DFT results

According to r²SCAN, the Sn_In defect (next to 3 Ag, 12 Cu and 1 In) in AgCu8In3 in P3m1 (1 in 9) has a mean density of states in a window of roughly ±0.4 eV centred on E_F of 0.285 states/eV per atom.
At the r²SCAN level, the Ti_V defect (next to 3 Ge and 7 Si) in ordered VMoGe1.5Si2.5 in Amm2 (1 in 6) shows an a of 9.122 Å, a lattice parameter b of 4.560 Å, a length of lattice vector c of 7.944 Å, an average nearest-neighbor distance at the 10-coordinate dopant site of 2.655 Å and a ΔV/V (per-atom volumes) of 0.847 %.
According to PBEsol+DMFT, 2H-VSe2 has a largest paramagnetic-state d-shell local moment at long times of 0.655 Bohr magnetons, a maximum equal-time d-shell moment of 1.895 Bohr magnetons and a quasi-particle mass in units of the bare band mass of 1.686.
According to optPBE-vdW, Cd substituting for Au (8-fold site) in Y3MnAu5 in R-3 (1 in 20) has a mean density of states in a window of roughly ±0.4 eV centred on E_F of 0.643 states/eV per atom, a spin polarization around the Fermi energy of -11.63 %, a net spin magnetic moment per cell of 15.39 Bohr magnetons and a maximum local spin moment of 3.805 Bohr magnetons.
According to r2SCAN+D3(BJ)-ATM, the Ne_i^{0} defect in Ag6Cu in R-3 (28-atom cell, Cu-rich) (remark: doubtful: it includes the strain energy of another functional's geometry) has a defect formation energy of 3.79 eV.
At the DFT-LDA level, CaTi2O4 in Cmcm shows a mean density of states in a window of roughly ±0.4 eV centred on E_F of 0.431 states/eV per atom.
At the GAM level, Ba2PdCuP2 (11-20) in P-6m2 (4.2 Å film) shows a WF of 2.71 eV.
According to r2SCAN+SOC, VMo4 (0001) in R-3m (8.9 Å film) (remark: doubtful: it includes the strain energy of another functional's geometry) has a surface energy of 3.30 J m⁻².
According to r2SCAN+D3(BJ)-ATM, the (010) surface of CdZn4S2Te3 in Cm (8.3 Å film) has a conduction band minimum below the vacuum level of 3.38 eV.
At the GGA-PBEsol level, the Si_Co^{0} defect in Co2AlSi in Fm-3m (32-atom cell) shows a mean density of states in a window of roughly ±0.4 eV centred on E_F of 0.502 states/eV per atom, a spin polarization around the Fermi energy of -13.05 %, a net spin magnetic moment per cell of 7.992 Bohr magnetons and a maximum local spin moment of 0.599 Bohr magnetons.
According to rVV10, the As_S defect (next to 2 Hf and 1 Sn) in HfSnS4 in C2/m (1 in 24) (remark: doubtful: the moment doesn't fit the electron count, so bands are partly filled on this k-mesh) has a net spin magnetic moment per cell of 1.223 Bohr magnetons and a maximum local spin moment of 0.454 Bohr magnetons.
At the HSE level, YFe2Ge2 (100) in I4/mmm (5.9 Å film) (remark: doubtful) shows a WF of 4.15 eV.